compound; symmetry; method; remark; result
In2AlN3; Cmc21; an optimally tuned hybrid (PBE-based, with a spin-orbit correction); -; calculated Eg^dir − Eg (optimally tuned hybrid) 0.00 eV
BaCu2Ge; Pmmn; r²SCAN; -; "ρ_calc 6.42 g/cm3; energy above the convex hull of competing phases 60 meV atom⁻¹; cohesive energy 3.73 eV per atom; electronic density of states at the Fermi level N(EF) 0.25 per eV per atom"
P-3m1 TiTe2(0001) on F-43m BeS(110); -; r2SCAN+rVV10; this method failed a lab check: work of separation; work of interfacial separation 0.219 J m⁻²
Li2PdO2(011) on top of tungsten diselenide (0001); -; r2SCAN+rVV10 with HSE06 band edges; -; "valence band lineup (Li2PdO2 measured from WSe2) -0.297 eV; conduction band lineup (Li2PdO2 measured from WSe2) 1.53 eV"
Fm-3m Ag(110) on R-3m SrCN2(01-12); -; r2SCAN+rVV10; this method failed a lab check: work of separation; work of interfacial separation 0.803 J m⁻²
K3AlO3; C2/m; r2SCAN+rVV10; -; "DFT (r2SCAN+rVV10) work of adhesion to the silver (001) surface 0.53 J m⁻²; r2SCAN+rVV10 interfacial energy with Ag(001) 1.23 J m⁻²; wetting ratio Wad/2γ with Ag(001) (r²SCAN+rVV10) 0.21"
Pm-3m ScPt(110) on Cc Ga2Se3(010); -; r2SCAN+rVV10 with HSE06 band edges; this method failed a lab check: a barrier's change between two metals on one substrate; "Schottky barrier height for electrons 0.523 eV; Schottky barrier height for holes 1.53 eV"
c-BN(100)/ruthenium diselenide (100) stack; -; r2SCAN+rVV10; -; "work of interfacial separation 0.615 J m⁻²; closest atomic contact across the interface 1.97 Å; potential step due to the interface dipole 0.556 eV"
tin dioxide (100) on top of aluminum fluoride (01-12); -; r2SCAN+rVV10 with HSE06 band edges; -; "valence band lineup (SnO2 measured from AlF3) 2.14 eV; conduction band lineup (SnO2 measured from AlF3) -5.75 eV"
scandium dodecaboride (110)/tungsten carbide (10-10) stack; -; r2SCAN+rVV10; -; "work of interfacial separation 4.41 J m⁻²; closest atomic contact across the interface 1.57 Å; work function difference (ScB12 minus WC) -0.464 eV"
V(110) on LaOBr(001) (matlockite structure); -; r2SCAN+rVV10; this method failed a lab check: a work of adhesion's change between two substrates; "work of separation (WoS) 0.730 J m⁻²; work of adhesion (capped at twice the metal surface energy) 0.732 J m⁻²; contact angle 139 degrees"
LaRh(001)/titanium nitride (100) stack, fit 2; -; r2SCAN+rVV10; -; "work of interfacial separation 1.65 J m⁻²; closest atomic contact across the interface 2.08 Å; work function difference (LaRh minus TiN) 0.171 eV"
Li2CeP2(0001) on top of yttrium fluorosulfide (0001); -; r2SCAN+rVV10 with HSE06 band edges; -; "valence band lineup (Li2CeP2 measured from YSF) 1.62 eV; conduction band lineup (Li2CeP2 measured from YSF) -0.481 eV"
zinc selenide (110) on top of tetragonal barium titanate (110); -; r2SCAN+rVV10 with HSE06 band edges; -; "valence band lineup (ZnSe measured from BaTiO3) 2.63 eV; conduction band lineup (ZnSe measured from BaTiO3) 1.69 eV"
hexagonal carbon(0001)/trigonal lanthanum oxide (0001) stack; -; r2SCAN+rVV10; this method failed a lab check: work of separation; work of interfacial separation 0.365 J m⁻²
NiAs-type IrSb; -; optB86b-vdW; -; formation energy from the elements -0.13 eV per atom